Computed values

Ge$_{3}$HfO$_{8}$ (Immm) / PBEsol / mean electron effective mass 0.27 electron masses
CdPbPF (P4/nmm) / optB88-vdW / mean electron effective mass 0.25 electron masses
Ca3BN3 (P4/mmm) / PBEsol / mean electron effective mass 0.36 electron masses
Sn$_{2}$Ba$_{3}$As$_{4}$ (P2$_{1}$/c), +3.6% [001] uniaxial strain / LDA (remark: doubtful: the k-points may have missed a band edge, or a crossing of bands) / mean electron effective mass 0.60 electron masses
VTa$_{3}$O$_{10}$ (Pm), biaxially strained by +1.6% in the (001) plane, cell otherwise fixed / PBEsol (remark: doubtful) / mean electron effective mass 2.92 electron masses
Ti$_{2}$ZrHfO$_{8}$ (C2/m) / PBEsol / mean electron effective mass 1.09 electron masses
Ti$_{2}$HfBa$_{3}$O$_{9}$ (Amm2) / r2SCAN / mean electron effective mass 0.97 electron masses
SrRbI$_{3}$ (Pnma) / RPBE / mean electron effective mass 0.70 electron masses
Sc2TaNbO8 (P2) / optB88-vdW / mean electron effective mass 1.99 electron masses
CdSc2S4 (I-4), on the lattice of CdAl2S4 / WC / mean electron effective mass 1.98 electron masses
calcite-type cadmium(II) carbonate, biaxially strained by +1.5% in the (10$\bar{1}$0) plane, cell otherwise fixed / PBEsol / mean electron effective mass 0.57 electron masses
arsenopyrite (iron sulfarsenide), [100]–[010] shear strain: +6.75% / WC (remark: doubtful) / mean electron effective mass 0.76 electron masses
ZnTlY$_{3}$P$_{4}$ (P$\bar{4}$3m) / LDA / mean electron effective mass 0.67 electron masses
Zn$_{3}$Cd$_{3}$S$_{5}$Te (P3m1) / PBE (remark: doubtful: the gap is so narrow that the bands may be inverted) / mean electron effective mass 0.10 electron masses
Rb5AuSb2 (R-3m) / PBE / mean electron effective mass 0.18 electron masses
HgCdMgS$_{3}$ (P3m1) / LDA / mean electron effective mass 0.10 electron masses